Calculated properties

Formula  Case  Functional  Remark  Dissociation energy at 0 K [eV]
gas-phase dissociation AlMe2(AsH3)⁻ → AlMe2⁻ + AsH3  -  ωB97M-V//ωB97X-D3(BJ)  not checked against measurements  0.10
gas-phase dissociation InMe(iBu)⁺ → In(iBu) + CH3⁺  -  ωB97M-V//ωB97X-D3(BJ)  not checked against measurements  5.37
gas-phase dissociation Ti(C5Me5)(OMe)⁺ → Ti(OMe)⁺ + C5Me5  -  ωB97M-V//ωB97X-D3(BJ)  not checked against measurements  4.88
gas-phase dissociation CrO2H(OiPr)⁺ (rearranged) → CrO2(OiPr) + H⁺  -  ωB97M-V//ωB97X-D3(BJ)  not checked against measurements; the double hybrid and the other functionals disagree  8.36
gas-phase dissociation nPrSH⁻ (in loosely held pieces) → CH3CH2CHSH + H⁻  parent molecule: 1-propanethiol  ωB97M-V//ωB97X-D3(BJ)  not checked against measurements; the ion is at best metastable  2.54
gas-phase dissociation AlMe(O2CH)⁺ → AlMe + O2CH⁺ (rearranged)  -  ωB97M-V//ωB97X-D3(BJ)  not checked against measurements  5.39
the gas-phase dissociation WOS⁻ → WS⁻ + O  -  ωB97M-V//ωB97X-D3(BJ)  not checked against measurements; a ground state's spin is unsure  7.60
gas-phase dissociation Ni(EtCp)(OH)⁺ → Ni(EtCp) + OH⁺  -  ωB97M-V//ωB97X-D3(BJ)  not checked against measurements; spin-contaminated  9.21
fragmentation pathway [TaI2]⁺ → TaI + [I]⁺ (gas phase)  -  ωB97M-V//ωB97X-D3(BJ)  not checked against measurements; includes a large, rough spin-orbit shift; a ground state's spin is unsure  6.79
gas-phase dissociation Ga(OEt)2⁻ → Ga(OEt) + OEt⁻  -  ωB97M-V//ωB97X-D3(BJ)  not checked against measurements  2.16
fragmentation pathway [GeH2(OH)2]⁺ → GeH(OH)2 + [H]⁺ (gas phase)  -  ωB97M-V//ωB97X-D3(BJ)  not checked against measurements  6.34
gas-phase fragmentation of the HfCl2(NH2)⁻ anion to HfCl2⁻ and neutral NH2  -  ωB97M-V//ωB97X-D3(BJ)  not checked against measurements  4.11
gas-phase dissociation PhCOOH⁻ → C7H5O2⁻ (SMILES [O]C(=O)c1ccccc1) + H  parent molecule: benzoic acid  ωB97M-V//ωB97X-D3(BJ)  not checked against measurements  1.25
Br atom loss from the rearranged gas-phase IrOBr4⁺ ion to give IrOBr3⁺  -  ωB97M-V//ωB97X-D3(BJ)  not checked against measurements  1.26
gas-phase fragmentation of the NbO(NH2)2⁻ anion to NbO(NH2)⁻ and neutral NH2  -  ωB97M-V//ωB97X-D3(BJ)  not checked against measurements; a ground state's spin is unsure  4.18
InH2(PH3)⁺ → PH3⁺ + InH2 (gas phase)  -  ωB97M-V//ωB97X-D3(BJ)  not checked against measurements  4.33
gas-phase dissociation HfF4(NH3)⁺ (in loosely held pieces) → HfF4⁺ + NH3  -  ωB97M-V//ωB97X-D3(BJ)  not checked against measurements  4.52
gas-phase dissociation Nb(NtBu)Cl⁺ → Nb(NtBu)⁺ + Cl  -  ωB97M-V//ωB97X-D3(BJ)  not checked against measurements  4.24
fragmentation pathway [CaBr2]⁺ → CaBr + [Br]⁺ (gas phase)  -  ωB97M-V//ωB97X-D3(BJ)  not checked against measurements  6.92
cleavage of free MoCl2(CO)⁺ into MoCl2 and CO with the charge remaining on MoCl2  -  ωB97M-V//ωB97X-D3(BJ)  not checked against measurements  1.50
gas-phase dissociation SiEt2Cl⁻ → SiEtCl + C2H5⁻  -  ωB97M-V//ωB97X-D3(BJ)  not checked against measurements  4.04
gas-phase bond cleavage in SiOClBr⁻ yielding SiClBr + O⁻  -  ωB97M-V//ωB97X-D3(BJ)  not checked against measurements  5.73
the gas-phase dissociation SeOBr2⁻ → SeOBr⁻ + Br  -  ωB97M-V//ωB97X-D3(BJ)  not checked against measurements; a ground state's spin is unsure  2.24
the gas-phase dissociation Ir(MeCp)(chd)⁺ → Ir(chd)⁺ + MeCp  chd: 1,3-cyclohexadiene  ωB97M-V//ωB97X-D3(BJ)  not checked against measurements  4.90
the gas-phase dissociation MoCpMe(CO)⁻ → MoMe(CO) + Cp⁻  -  ωB97M-V//ωB97X-D3(BJ)  not checked against measurements  3.29
cleavage of free SiF3(NH2)⁺ into SiF3 and NH2 with the charge remaining on SiF3  -  ωB97M-V//ωB97X-D3(BJ)  not checked against measurements  3.48
gas-phase dissociation CH2tBu⁺ (rearranged) → tBu⁺ + CH2  parent molecule: neopentyl radical  ωB97M-V//ωB97X-D3(BJ)  not checked against measurements  4.27
gas-phase dissociation CrO2HEt⁻ (rearranged) → CrO2H + C2H5⁻  -  ωB97M-V//ωB97X-D3(BJ)  not checked against measurements; unsure, as CCSD(T) disagrees; the double hybrid and the other functionals disagree  5.29
gas-phase dissociation InMe2(CH2Ph)⁻ → InMe2 + CH2Ph⁻  -  ωB97M-V//ωB97X-D3(BJ)  not checked against measurements  1.96
the gas-phase dissociation TeHEt⁺ → TeEt + H⁺  -  ωB97M-V//ωB97X-D3(BJ)  not checked against measurements  7.92
gas-phase dissociation AuMe(PMe3)⁺ → Au(PMe3)⁺ + CH3  -  ωB97M-V//ωB97X-D3(BJ)  not checked against measurements  1.09
gas-phase dissociation GaMe2(GeH3)⁺ → GaMe(GeH3)⁺ + CH3  -  ωB97M-V//ωB97X-D3(BJ)  not checked against measurements  1.03